Calculated properties

Hf(NMe2)4 adsorbed on fluorinated rutile GeO2(110), with 5.6 terminal F and 5.6 bridging F per nm², 0.93 intact molecules per nm²; r2SCAN+rVV10 (remark: the gap nearly closes, so it's sensitive to the cell and method; a lower structure may have been missed); ΔEc,nl on adsorption (nonlocal dispersion term): -0.92 eV
intermediate of the gas-phase oxidative addition Rh(hfac)(CO) + CH4 → RhH(hfac)(CH3)(CO), singlet, with both the old and the new bonds; hfac: hexafluoroacetylacetonate; ωB97X-D3(BJ); scissile C–H bond distance: 1.14 Å; Mayer bond index of the C-H bond that the reaction cleaves: 0.81; Rh–C separation for the bond created by the reaction: 2.38 Å; rhodium-carbon bond order from Mayer analysis for the bond that the reaction forms: 0.31; Rh–H separation for the bond created by the reaction: 1.87 Å; rhodium-hydrogen bond order from Mayer analysis for the bond that the reaction forms: 0.22
threefold-coordinated Si atom bonded to two Si and one O, close to the Al₂O₃/Si(001) interface, 0.6 Å into the Si from interface 2, the lower (001) face of Si against Al2O3, total charge 0, reaction: Si• + HF → Si-F + H; LC-ωPBE (remark: one path at one site in one model; the released atom ends up bonded, not free; an end point may not be fully relaxed; the path dips below its start; not checked against measurements); energy of reaction (final minus initial state): -0.66 eV
amorphous In-Ga-Zn-O (In:Ga:Zn = 1:4:1), Ga atom (bonded to 5 O; to 4 O without the defect; 2.70 Å from the defect) at interstitial H (charge -1; as a hydroxyl; nearest metals Zn at 2.4 Å, Ga at 2.4 Å, Ga at 2.4 Å, Ga at 2.5 Å and Ga at 2.7 Å); LAK on r2SCAN geometries (remark: such values missed their lab check; a learned potential made the glass; metals trap two of the electrons, and in HSE06 such forms are almost never as stable as charge +1; includes a lasting rearrangement of the glass); ⁷¹Ga QCC (C_Q): -9.5 MHz
monoclinic zirconium dioxide, substitutional yttrium on the zirconium site, charge 0, spin 1/2, about C1 symmetry, nucleus: Zr with 7 O at 2.05 to 2.25 Å, 2.17 Å from the atom with the most spin; HSE06 (remark: a lower, rearranged state exists; the isotropic part is numerically unsure by about 3 MHz; the isotropic part lacks core polarization); zirconium-91 principal hyperfine coupling (smallest in magnitude): 9.86 MHz; ⁹¹Zr principal hyperfine coupling constant of intermediate magnitude: 10.8 MHz; zirconium-91 principal hyperfine coupling (largest in magnitude): 12.1 MHz
the gas-phase oxidative addition CoCl2 + Si2H6 → Co(SiH3)2Cl2; ωB97X-D3(BJ) (remark: a species has a lower, rearranged form; the bond is only partly broken in the product; a species is a high-lying doublet, not what would really form); cleaved Si-Si bond distance in the product: 2.75 Å; Mayer BO of the ruptured Si-Si bond at the product geometry: 0.24; new Co–Si bond length in the product: 2.26 Å; Co–Si Mayer bond order in the product (new bond): 0.73; Hirshfeld (stockholder) charge of cobalt in the product: 0.11 e
zircon-type ZrSiO₄, phosphorus–vacancy complex (P_Si–V_Zr), net charge -1 e; r2SCAN; Q_Si (Bader, single atom at r = 4.5 Å from the defect centre): 3.18 e; average net Bader charge of 2 oxygen atoms at a distance of 4.6 Å from the defect centre: -1.48 e
an O vacancy in amorphous In-Ga oxide (In:Ga = 1:2), mean over 5 sites with 2 In + 1 Ga around the O site; HSE06 (remark: a learned potential made the glass; not checked against measurements); Em,min for one vacancy hop, q = +2: 0.77 eV
monoclinic hafnia, silicon–lithium complex (Si_Hf–Liᵢ), charge 0, spin 1/2, about C1 symmetry, nucleus: Li with 5 O at 1.90 to 2.21 Å, 1 Si at 2.36 Å and 4 Hf at 2.63 to 2.80 Å, part of the defect, 2.36 Å from the atom with the most spin; DD-PBE0 on HSE06 geometries (remark: this charge is never the stable one); ⁷Li isotropic hyperfine coupling constant: 28.4 MHz; axial component b of the ⁷Li hyperfine tensor (A∥ = A_iso + 2b): 5.46 MHz; ⁷Li quadrupolar coupling constant CQ: -0.10 MHz; Voronoi spin population of the atom: 0.119 electrons
elementary step SiHCl₃* → SiHCl₂* + Cl* on C54-phase TiSi₂(111) (Si termination) with Cl pre-adsorbed at 10.3 per nm², cell cross-section 1.36 nm^2; harmonic transition-state theory on rev-vdW-DF2 (remark: this method missed its lab check on clean surfaces' barriers; the layer has a lower arrangement that the search missed; the surface itself rearranges; counts from the reactant's rearranged layer; the top may be too high, as its layer is in a higher form than the reactant's; may include a further rebuilding of the surface); log₁₀ of the reaction probability per gas-surface collision at 300 °C, without blocking by the layer: -21.4
vapor-phase elimination of atomic H from PH₂(NiPr₂) to give PH(NiPr₂); CCSD(T)//ωB97X-D3(BJ) (remark: not checked against measurements); BDE(0 K): 3.07 eV
bare wurtzite ZnO(10-10), ordered monolayer of the alcohol C12H26O (R-OH → RO* + H*, R = dodecyl, H* on a surface anion), 2.98 molecules per nm², 1 per cell; optB88-vdW on rev-vdW-DF2 geometries (remark: not checked against measurements); ΔE_rxn per molecule (vs uncoated surface + gas, negative if favourable): -2.74 eV